DFT results

crystal, space group, method, average interband ε₂ between 800 and 2500 nm
Sc6FeIn2, No. 189, r2SCAN, 32